Computed values

When Cu2MgIn2S5 (space group Cm) is calculated with HSE06 hybrid DFT, the calculated direct gap E_g^dir is 1.30 eV, the calculated energy gap including spin-orbit interaction is 1.29 eV, the D_calc is 4.12 g/cm3 and the energy relative to the most stable decomposition products is 19 meV/atom.
We ran r2SCAN meta-GGA on Rb3Bi2ScO6 (space group P-3m1) and found that its calculated direct gap E_g^dir is 3.30 eV.
We ran HSE06 hybrid DFT on Yb2PaN3 (space group C2/m) and found that its calculated direct gap E_g^dir is 0.28 eV.
We ran HSE06 hybrid DFT on La2BeGeO6 (space group R-3) and found that its calculated direct gap E_g^dir is 5.33 eV and its calculated energy gap including spin-orbit interaction is 5.27 eV.